Calculated properties

compound, space group, case, method, remark, isotropic hyperfine parameter a for ¹¹B [MHz], A_dip(¹¹B) (A∥ = A_iso + 2A_dip) [MHz]
boron nitride, "F-43m, #216", "chromium atom occupying a boron lattice site, charge -1, spin 2, about Cs symmetry, nucleus: B with 4 N at 1.50 to 1.58 Å, 2.61 Å from the atom with the most spin", HSE06 hybrid DFT, in a test radical the isotropic part was over 25% off the all-electron value, 4.14, 1.15